According to SCAN+rVV10, Mg$_{2}$PbSnSe$_{4}$ (No. 25) (remark: doubtful: it includes the strain energy of another functional's geometry) has a formation energy per atom of -0.90 eV/atom.